Calculated properties

Compound  System  Theory  Remark  Result
H-passivated Si(001)-(2×1) with nonrebonded SB step edges  reaction H* + H* → H2(g) (recombinative desorption) at two neighbouring atoms of a step's edge (Ge-H and Ge-H), 4.73 nm² cell  HSE06-D3(BJ)//r2SCAN+rVV10 with a ωB97M-V cluster correction  not checked against measurements; a state with two lone dangling bonds may have a lower, spin-polarized form  surface reaction energy excluding product desorption 1.94 eV
substitutional H impurity at a lattice site 4.4 Å beneath the (111) surface of Ir  H sits at the side of the vacancy, whose formation is included  BEEF-vdW on rescaled rev-vdW-DF2 geometries  the same calculation in rev-vdW-DF2 missed its lab check on pure metals  substitution energy (H taken from gaseous ½ H2, Ir returned to solid Ir) 2.23 eV